Computed values

Compound & Symmetry & Theory & Result \\
\hline
C17H13BrN4O2 & P-1 & r²SCAN+rVV10 shifted to the HSE06 gap & RI (long-wavelength limit) 1.89; high-frequency dielectric constant 3.56; index of refraction n for 589 nm light 1.99; birefringence Δn at long wavelengths 0.551; birefringence value (Δn) at λ = 589 nm 0.715; V$_{d}$ 9.9 \\
CsNbSe3 & Cmc21 & r²SCAN+rVV10 shifted to the HSE06 gap & RI (long-wavelength limit) 3.00; high-frequency dielectric constant 8.98; index of refraction n for 589 nm light 3.44; birefringence Δn at long wavelengths 0.959; birefringence value (Δn) at λ = 589 nm 1.130; optical absorption edge at 1 μm⁻¹ (direct transitions only) 1.36 eV \\
Hg3HfO2F6 & R-3m & r²SCAN+rVV10 shifted to the HSE06 gap & RI (long-wavelength limit) 1.84; high-frequency dielectric constant 3.37; index of refraction n for 589 nm light 1.88; birefringence Δn at long wavelengths 0.210; birefringence value (Δn) at λ = 589 nm 0.234; optical absorption edge at 1 μm⁻¹ (direct transitions only) 3.72 eV \\
NaAg2AsCl6 & R3 & r²SCAN+rVV10 shifted to the HSE06 gap & RI (long-wavelength limit) 2.04; high-frequency dielectric constant 4.14; index of refraction n for 589 nm light 2.11; birefringence Δn at long wavelengths 0.050; birefringence value (Δn) at λ = 589 nm 0.059; V$_{d}$ 19 \\
Sr(OH)Br & C2/m & r²SCAN shifted to the HSE06 gap & RI (long-wavelength limit) 1.68; high-frequency dielectric constant 2.84; index of refraction n for 589 nm light 1.71; birefringence Δn at long wavelengths 0.012; birefringence value (Δn) at λ = 589 nm 0.012; V$_{d}$ 42 \\
monoclinic Y$_{4}$C$_{7}$ & P2$_{1}$/c & r²SCAN shifted to the HSE06 gap & RI (long-wavelength limit) 3.33; high-frequency dielectric constant 11.1; index of refraction n for 589 nm light 3.66; birefringence Δn at long wavelengths 0.780; birefringence value (Δn) at λ = 589 nm 0.115; optical absorption edge at 1 μm⁻¹ (direct transitions only) 1.36 eV \\
tetragonal YGdSe$_{2}$F$_{2}$ & P4mm & r²SCAN shifted to the HSE06 gap & RI (long-wavelength limit) 2.50; high-frequency dielectric constant 6.25; index of refraction n for 589 nm light 2.72; birefringence Δn at long wavelengths 0.223; birefringence value (Δn) at λ = 589 nm 0.356; optical absorption edge at 1 μm⁻¹ (direct transitions only) 2.20 eV \\
tetragonal TaTlK$_{2}$Te$_{4}$ & I-4 & r²SCAN+rVV10 shifted to the HSE06 gap & RI (long-wavelength limit) 2.55; high-frequency dielectric constant 6.49; index of refraction n for 589 nm light 3.43; birefringence Δn at long wavelengths 0.307; birefringence value (Δn) at λ = 589 nm 0.787; optical absorption edge at 1 μm⁻¹ (direct transitions only) 1.89 eV \\